First-principles data

| Formula | Symmetry | Case | Method | Arsenic Bader net charge at a total defect charge of +7 [e] | Arsenic Bader net charge at a total defect charge of +6 [e] | Arsenic Bader net charge at a total defect charge of +5 [e] |
|---|---|---|---|---|---|---|
| cubic SrTiO3 | Pm-3m, #221 | As dopant on an O site | r2SCAN | 2.67 | 2.07 | 1.70 |